Simulation summary

wurtzite CoO(0001) with 5.7 bridging OH per nm² (a model of cobalt's native oxide), reaction O-H* + Ru(tmm)(CO)3 → O-Ru(CO)3(tmm·H)* (Ru(tmm)(CO)3 = tricarbonyl(trimethylenemethane)ruthenium) at a full inhibitor layer of (dimethylamino)trimethylsilane (bound by SiMe3(NMe2) + H* → SiC3H9* + C2H7N; 2.8 per nm²), 1.40 nm² cell, gas at 10 Pa; transition-state theory on HSE06-D3(BJ)//r2SCAN+rVV10 (remark: not checked against measurements; from a constrained structure, not a true saddle; with estimated vibrations); log10 of the first-order rate constant for reaction of the adsorbed species, in s⁻¹, at 250 °C: -34.2
Ru (0001), bare, reaction [C2H5S]* + Hf(NMe2)4 → NMe2* + [C2H5S]Hf(NMe2)3 (Hf(NMe2)4 = tetrakis(dimethylamido)hafnium) at a full inhibitor layer of diethyl disulfide (bound by Et2S2 → 2 C2H5S*; 2.5 per nm²), less one molecule per cell,, cell footprint 1.57 nm², gas pressure set to 10 Pa; transition-state theory on optB88-vdW//r2SCAN+rVV10 (remark: not checked against measurements; an unconfirmed saddle; with estimated vibrations); log10 of the first-order rate constant for reaction of the adsorbed species, in s⁻¹, at 250 °C: 4.8
amorphous MoO3 with 4.1 OH per nm² (a model of molybdenum's native oxide), reaction [C6H6N]* + Ru(tmm)(CO)3 → [C6H6N]Ru(tmm)(CO)2* + CO (Ru(tmm)(CO)3 = tricarbonyl(trimethylenemethane)ruthenium) at a full inhibitor layer of aniline (bound by aniline + OH* → C6H6N* + H2O; 2.7 per nm²), less one molecule per cell,, 1.46 nm² cell, gas at 10 Pa; transition-state theory on rev-vdW-DF2//r2SCAN+rVV10 (remark: not checked against measurements; a structure isn't fully relaxed; from a constrained structure, not a true saddle; one patch of a glass that a learned potential made; with estimated vibrations); log10 of the first-order rate constant for reaction of the adsorbed species, in s⁻¹, at 250 °C: -10.1
Cu2O(100) with a bridging OH density of 5.6 nm⁻², as a model of the native oxide on Cu, reaction O-[C6H11]* + Ru(EtCp)2 → O-Ru(EtCp)* + [C6H11]EtCp (Ru(EtCp)2 = bis(ethylcyclopentadienyl)ruthenium) at a full inhibitor layer of 3-hexyne (bound by hexyne + H* → C6H11*; 2.8 per nm²), cell footprint 1.43 nm², gas pressure set to 10 Pa; transition-state theory on optB88-vdW//r2SCAN+rVV10 (remark: not checked against measurements; from a constrained structure, not a true saddle; with estimated vibrations); log10 of the first-order rate constant for reaction of the adsorbed species, in s⁻¹, at 250 °C: -33.8